Simulation summary

| crystal | system | functional | remark | reaction energy [eV] |
|---|---|---|---|---|
| •C≡Si_3 centre near the polar-face 4H-SiC/SiO2 interface | 0.8 Å into the 4H-SiC from interface 2, the C face, (000-1), of 4H-SiC against SiO2, total charge +1, reaction: among the atoms of C-H + H in a bond of the channel, a step that breaks C-H and Si-H and forms C-H and C-Si | r2SCAN meta-GGA | one path at one site in one model; the reactants have a lower arrangement; the products have a lower arrangement; the same calculation in HSE06 missed its lab check | -0.20 |
| V_O defect in the interface region of Si4O5N2 on Si(001) | 0.3 Å into the amorphous Si4O5N2 from interface 1, total charge 0, reaction: Si-Si + H2O → Si-OH + H-Si | r2SCAN+rVV10 | one path at one site in one model; an end point may not be fully relaxed; the path dips below its start; the path dips below its end; not checked against measurements | -0.37 |
| a Si dangling bond (backed by two Si and one Ge) near the interface of HfO2/SiO2 on Si0.75Ge0.25(001) strained to Si | 0.4 Å into the Si0.75Ge0.25 from interface 1, the upper (001) face of Si0.75Ge0.25 against SiO2, total charge 0, reaction: among the atoms of Si• + HF, a step that breaks Ge-Si, Hf-F and O-H and forms Si-F and Si-H | r2SCAN+rVV10 | one path at one site in one model; not checked against measurements | 0.81 |
| a Ga dangling bond (backed by three N) near the interface of SiO2 on the polar faces of Al0.25Ga0.75N | 0.6 Å into the Al0.25Ga0.75N from interface 1, the metal face, (0001), of Al0.25Ga0.75N against SiO2, total charge 0, reaction: among the atoms of Ga• + HF, a step that breaks O-H and forms O-H | r2SCAN meta-GGA | one path at one site in one model; the reactants have a lower arrangement; not checked against measurements | 0.45 |
| regular network In-O bond near the interface of a-InGaZnO4 with an a-SiO2 overlayer | 1.8 Å into the amorphous InGaZnO4 from interface 1, total charge 0, reaction: among the atoms of In-O + HF, a step that breaks In-O, In-O, Zn-O, Zn-F, Zn-O and O-H and forms In-O, In-F, Zn-O, Zn-O and O-H | RPBE | one path at one site in one model; may include a change elsewhere in the stack; not checked against measurements | -0.21 |
| regular network Si-O bond near the interface of a-SiO2 with an a-La2O3 overlayer | 2.7 Å into the amorphous SiO2 from interface 1, total charge 0, reaction: Si-O + a free H atom → Si• + H-O | RPBE | one path at one site in one model; an end point may not be fully relaxed; may include a change elsewhere in the stack; the path dips below its start; not checked against measurements | -0.40 |
| Si dangling bond back-bonded to three C atoms near the Al2O3/4H-SiC(0001) interface | 0.8 Å into the 4H-SiC from interface 1, the Si face, (0001), of 4H-SiC against Al2O3, total charge 0, reaction: Si• + HF → Si-F + H | HSE06 hybrid DFT | one path at one site in one model; not checked against measurements | 0.22 |
| a regular In-O bond near the interface of amorphous HfO2 on amorphous In3GaZn2O8 | 2.3 Å into the amorphous In3GaZn2O8 from interface 1, total charge 0, reaction: among the atoms of In-O + HF, a step that breaks O-H and forms O-H | r2SCAN+rVV10 | one path at one site in one model; not checked against measurements | 0.40 |
| a Ge dangling bond (backed by two Ge and one O) near the interface of Al2O3 on Ge(001) | 0.3 Å into the Ge from interface 2, the lower (001) face of Ge against Al2O3, total charge +1, reaction: among the atoms of Ge-H + H in a bond of the channel, a step that breaks Ge-H, Ge-H, Ge-H and O-Al and forms Ge-H, Ge-Ge and O-H | HSE06 hybrid DFT | one path at one site in one model; not checked against measurements | -2.22 |
| a Si dangling bond (backed by three Si) near the interface of SiO2 on Si(001) | 0.7 Å into the Si from interface 2, total charge 0, reaction: Si• + H2 → Si-H + H | RPBE | one path at one site in one model; the released atom ends up bonded, not free; an end point may not be fully relaxed; the same calculation in HSE06 missed its lab check | 0.24 |
| an N dangling bond (backed by two Si) near the interface of Si3N4 on Si(001) | 1.6 Å into the amorphous Si3N4 from interface 1, total charge 0, reaction: N-H + H′2 → N-H′ + HH′ | r2SCAN+rVV10 | one path at one site in one model; not checked against measurements | 0.00 |
| regular Ge-Ge bond near the Ge(001)/GeO2 interface (nitrided GeO2) | 1.1 Å into the Ge from interface 2, total charge 0, reaction: among the atoms of Ge-Ge + HF, a step that breaks Ge-Ge and F-H and forms Ge-H, Ge-H and Ge-F | HISS | one path at one site in one model; not checked against measurements | 0.79 |